According to SevenNet-l3i5 (machine-learned potential), Zr6InGa (Pm-3) has a longitudinal speed of sound in a polycrystal of 4.124 km/s, a transverse speed of sound in a polycrystal of 1.847 km/s and an elastic Debye temperature of 221.9 K.